Calculated properties

[r²SCAN] ordered Ba0.25Sr0.75PdTe in C2: average volume per atom = 27.9 A^3/atom
[GGA-PBEsol] Rb4HClBr2 in P2/m: average volume per atom = 35.7 A^3/atom
[HSE12] Li4Sr4BiSb3 in I4mm: average volume per atom = 28.0 A^3/atom
[GGA-PBEsol] Pt2Ni in I41/amd: average volume per atom = 13.7 A^3/atom
[GGA-PBEsol] NdIrInAlGa3 in Fmmm (remark: not the ground state): average volume per atom = 19.0 A^3/atom
[BEEF-vdW] AlSiP in Cm: average volume per atom = 20.8 A^3/atom
[r2SCAN+rVV10] V2CoRu in P4/mmm: average volume per atom = 12.7 A^3/atom
[HSE] CsNaPo in P4/nmm: average volume per atom = 43.6 A^3/atom
[GGA-PBEsol] Ir3TeS in R3: average volume per atom = 17.5 A^3/atom
[r²SCAN] Ba2Sr6Mg in Immm: average volume per atom = 52.9 A^3/atom
[r²SCAN] KLi2LuSb2 in P-3m1: average volume per atom = 26.7 A^3/atom
[GGA-PBEsol] KLaYMnO5 in Imm2: average volume per atom = 14.1 A^3/atom
[r²SCAN] La2CoNiO5 in P-1: average volume per atom = 12.7 A^3/atom
[Stillinger-Weber (force field)] ordered Cd0.8Hg0.2Te0.4Se0.6 in Cm: average volume per atom = 30.2 A^3/atom
[GGA-PBEsol] Mg2BeHg9S6Te6 in Cm: average volume per atom = 28.3 A^3/atom
[GGA-PBEsol] LiCdInTeSe2 in P1: average volume per atom = 28.4 A^3/atom